DFT results

* PtSn4 [Ccce, #68]: LAK (remark: doubtful) DOS near E_F (about ±0.2 eV) 0.271 states/eV per atom
* wurtzite InSb [P63mc], -1.5% uniaxial strain along [1-100]: PET-OMAD-S (machine-learned potential) lowest ω_opt(Γ) (< 0 if imaginary) 30.90 cm-1
* β-cristobalite silicon(IV) oxide [Fd-3m, #227]: HSE06@PBE calculated electronic band gap 7.18 eV [observed: SiO2 (phase not stated): band gap = 8.8 eV (approximate value)]
* ordered CsSnBr0.5Cl2.5 [I4/mmm, #139]: SevenNet-0 (machine-learned potential) formation enthalpy -1.50 eV atom⁻¹